Simulation summary

1. dissociation of adsorbed CH₃NH₂ into adsorbed CH₂NH₂ and H on Ru(0001): optB88-vdW//rev-vdW-DF2 (remark: not checked against measurements) reaction energy (each species adsorbed separately) -0.06 eV
2. β-Si₃N₄ [P6₃/m, hexagonal], B-C pair (BSi–CSi), charge +1, spin 1, about Cs symmetry, nucleus: N with 1 B at 1.57 Å and 2 Si at 1.73 Å, 2.45 Å from the atom with the most spin, mean of 2 alike: HSE isotropic ¹⁴N hyperfine coupling a 6.05 MHz, axial ¹⁴N hyperfine coupling b (A∥ = a + 2b) 2.75 MHz, quadrupole coupling eQVzz/h of ¹⁴N -2.19 MHz, field-gradient asymmetry η 0.45, net spin on the atom (in its Voronoi cell) 0.095 electrons, net s spin on the atom (in its PAW sphere) 0.005 electrons
3. β-Ga2O3 [C2/m], interstitial N, net spin 1 μB at charge 0 and 0 μB at charge -1, in a metastable form at charge -1: r²SCAN mass-weighted displacement ΔQ between the charge states (0/-1) 3.15 amu^½ Å, largest displacement of an atom between the charge states (0/-1) 0.42 Å
4. pristine α-Al₂O₃(0001), C atom (in C6H16NSi; bonded to H, 2 C and N; one of 2 alike) of reacted SiH3(NiPr2) (split into C6H16NSi (on Al and O) and H (on Al)), coverage 0.73 × 10¹⁴ cm⁻²: r²SCAN on r²SCAN+rVV10 geometries (remark: other products may be lower) Bader charge of C (ground state) 0.28 e, Bader charge of C (with the core hole, counting its charge) -0.76 e, adsorbate's gain of Bader electrons with the core hole (which overstates the charge transfer) 0.12, range of the initial-state C 1s shifts over the like atoms (highest less lowest) 0.05 eV
5. MoF6 adsorbed on amorphous SiO2 with 2.1 OSiMe3 and 2.1 OH per nm², coverage 0.69 per nm², reacted: split into MoCH3F5 (with CH3 from the surface, unbound) and F (on Si), 1 Mo-F bond opened: RPBE-D3//r²SCAN+rVV10 (remark: not checked against measurements; one small patch, and a learned potential made the glass; the surface is metastable, as it has a lower form; other products may be lower) reactive adsorption energy from the gas (negative if exothermic) -0.56 eV
6. diamond cubic Si [Fd3̄m, cubic], Se-H pair (Se_Si–Hᵢ), charge 0, C3v symmetry, local vibrational mode: the highest of 2, mainly a stretch of Si-H: RPBE at r²SCAN's lattice harmonic wavenumber (64-site cell, one k-point) 1816 cm-1
7. I loss from SiI₃N(C(CH₃)(NCH(CH₃)₂))(CH(CH₃)₂)* to give SiI₂N(C(CH₃)(NCH(CH₃)₂))(CH(CH₃)₂)* + I* on CoSi(100) (Co/Si-terminated): harmonic transition-state theory on rev-vdW-DF2 (remark: this method missed its lab check on barriers; an adsorbate has partly split; a lower, chelated state may have been missed; only an estimate, as no saddle converged) log10 of the forward rate constant in s⁻¹ (200 °C) 11.1, log10 of the forward rate constant in s⁻¹ (300 °C) 11.3, log10 of the forward rate constant in s⁻¹ (400 °C) 11.4
8. gas-phase dissociative ionization e⁻ + SnH(NMe2) → Sn(NMe2)⁺ + H + 2 e⁻: CCSD(T)//ωB97X-D3(BJ) (remark: not checked against measurements) thermochemical threshold energy at 0 K 9.03 eV
9. hydroxylated monoclinic HfO₂(1̄11) surface (2.3 terminal OH/nm², 2.3 bridging OH/nm²), surface O atom (bonded to H and Hf, and to Mo of the adsorbate; donating an H bond to O; 0.1 Å above the adsorbate-free surface's top heavy atom) beside intact adsorbed MoF6, coverage 0.76 × 10¹⁴ cm⁻²: r²SCAN+rVV10 (remark: partly dissociated, with a bond stretched by over 18%) bond length O-H 0.98 Å, bond length O-Hf 2.28 Å, bond length O-Mo (to the adsorbate) 1.94 Å, hydrogen-bond length from H to its acceptor (donated to O) 1.83 Å
10. F/Mo(110) with 10.7 F atoms nm⁻² adsorbed on the originally clean surface, reaction HF(g) → F(surface) + 1/2 H2(g), surface unit cell of 0.84 nm²: rev-vdW-DF2//r²SCAN+rVV10 (remark: r2SCAN+rVV10 missed its lab check) mean reaction energy (from zero up to this coverage) -1.31 eV
11. gas-phase dissociative ionization e⁻ + TaCpCl4 → TaCl4 + Cp⁺ + 2 e⁻: PBE0-D3(BJ)//ωB97X-D3(BJ) (remark: not checked against measurements) thermochemical threshold energy at 0 K 11.14 eV
12. a-MgSiO₃, reaction Si-O + H2O → Si-OH + H-O of one molecule with one Si-O bond, at one 1.71 Å bond picked for a low product, with the attacked Si bonded to 4 O, and the leaving O to 2 Si and 1 Mg at angles of 112° and 112° to the bond, at the transition state: r²SCAN+rVV10 (remark: a learned potential made the glass; other bonds change too) Bader charge of the attacked Si 3.22 e, Bader charge of the leaving O -1.56 e, Bader charge of the molecule's O -1.41 e, Bader charge of the transferred H 0.66 e